{"compound": "LaY2Ta3O12", "space_group": "C2/c", "method": "DFT-r2SCAN", "magnetic moment [μ_B/atom]": 0.0}
{"compound": "hexagonal calcium phosphide CaP", "space_group": "P-62m, No. 189", "method": "DFT-r2SCAN", "magnetic moment [μ_B/atom]": 0.0}
{"compound": "tetragonal zirconium tin oxide ZrSn2O6", "space_group": "P42/mnm, No. 136", "method": "DFT-PBEsol", "magnetic moment [μ_B/atom]": 0.0}
{"compound": "delafossite PtCoO2", "method": "DFT-r2SCAN", "magnetic moment [μ_B/atom]": 0.0}
{"compound": "monoclinic V6TiO8F6", "space_group": "C2/m, No. 12", "method": "DFT-r2SCAN", "remark": "the magnetic order is undecided", "magnetic moment [μ_B/atom]": 0.6}
{"compound": "rhombohedral B9C7N8", "space_group": "R3m, No. 160", "method": "DFT-r2SCAN", "remark": "the magnetic order is undecided", "magnetic moment [μ_B/atom]": 0.0}
{"compound": "rhombohedral hafnium niobium mercury boride Hf2NbHgB4", "space_group": "R-3m, No. 166", "method": "DFT-r2SCAN", "magnetic moment [μ_B/atom]": 0.0}
{"compound": "LiCa2NiN2", "space_group": "P42/mnm", "method": "DFT-r2SCAN", "magnetic moment [μ_B/atom]": 0.2}
{"compound": "hexagonal cerium nitride CeN", "space_group": "P63mc, No. 186", "method": "DFT-r2SCAN", "remark": "the magnetic order is undecided", "magnetic moment [μ_B/atom]": 0.5}
{"compound": "tetragonal In4Pt4Ti4MgLi2", "space_group": "P-42m, No. 111", "method": "DFT-r2SCAN", "magnetic moment [μ_B/atom]": 0.0}
{"compound": "rhombohedral potassium molybdenum oxide K12MoO6", "space_group": "R-3, No. 148", "method": "DFT-r2SCAN", "magnetic moment [μ_B/atom]": 0.0}
{"compound": "VO(AsO4)", "space_group": "P4/n", "method": "r2SCAN+U", "magnetic moment [μ_B/atom]": 0.0}
{"compound": "trigonal Sn2Cd2GeTe3SeS", "space_group": "P3m1, No. 156", "method": "r2SCANh", "magnetic moment [μ_B/atom]": 0.0}
{"compound": "SiB4As3", "space_group": "P-43m", "method": "r2SCAN+rVV10", "magnetic moment [μ_B/atom]": 0.0}
{"compound": "hexagonal chromium technetium carbide CrTc2C2", "space_group": "P63/mmc, No. 194", "method": "DFT-r2SCAN", "magnetic moment [μ_B/atom]": 0.0}
{"compound": "trigonal Po3Se4", "space_group": "P3121, No. 152", "method": "r2SCAN+rVV10", "magnetic moment [μ_B/atom]": 0.0}
{"compound": "orthorhombic Ag-Au-In compound Ag3Au2In", "space_group": "Pmmm, No. 47", "method": "DFT-r2SCAN", "magnetic moment [μ_B/atom]": 0.0}
{"compound": "Ni3Si", "space_group": "P63/mmc", "method": "DFT-r2SCAN", "magnetic moment [μ_B/atom]": 0.0}
{"compound": "neighborite (MgNaF3)", "method": "DFT-r2SCAN", "magnetic moment [μ_B/atom]": 0.0}
{"compound": "rhombohedral SbSiTe3", "space_group": "R-3, No. 148", "method": "r2SCAN+D4", "magnetic moment [μ_B/atom]": 0.0}
{"compound": "trigonal Zn2CuTe2I", "space_group": "P3m1, No. 156", "method": "DFT-r2SCAN", "magnetic moment [μ_B/atom]": 0.0}
{"compound": "rhombohedral titanium niobium antimonide Ti3Nb3Sb2", "space_group": "R32, No. 155", "method": "r2SCAN+rVV10", "magnetic moment [μ_B/atom]": 0.0}
{"compound": "tetragonal aluminum iridium oxide Al2IrO6", "space_group": "P42/mnm, No. 136", "method": "DFT-r2SCAN", "magnetic moment [μ_B/atom]": 0.0}
{"compound": "trigonal Sn3Ir2Zr2Mg2Li2", "space_group": "P-3m1, No. 164", "method": "r2SCANh", "magnetic moment [μ_B/atom]": 0.0}
{"compound": "monoclinic VP2O7", "space_group": "P21/c, No. 14", "method": "DFT-r2SCAN", "remark": "the magnetic order is undecided", "magnetic moment [μ_B/atom]": 0.1}
{"compound": "tetragonal SnBi2PbBa4O12", "space_group": "P4/m, No. 83", "method": "DFT-r2SCAN", "magnetic moment [μ_B/atom]": 0.0}
{"compound": "trigonal copper gallium aluminum oxide Cu3GaAl2O6", "space_group": "P-3m1, No. 164", "method": "DFT-r2SCAN", "magnetic moment [μ_B/atom]": 0.0}
{"compound": "monoclinic TiGaLiGeO6", "space_group": "Cm, No. 8", "method": "DFT-r2SCAN", "magnetic moment [μ_B/atom]": 0.0}
{"compound": "trigonal Ti4BCS2", "space_group": "P-3m1, No. 164", "method": "DFT-r2SCAN", "magnetic moment [μ_B/atom]": 0.0}
{"compound": "tetragonal HgPo", "space_group": "P42/mnm, No. 136", "method": "r2SCAN+rVV10", "magnetic moment [μ_B/atom]": 0.0}
{"compound": "tetragonal HfBi2O4S", "space_group": "P4/mmm, No. 123", "method": "r2SCAN+rVV10", "magnetic moment [μ_B/atom]": 0.0}
{"compound": "Li2Nb4O11", "space_group": "R-3c", "method": "DFT-HSE06", "magnetic moment [μ_B/atom]": 0.0}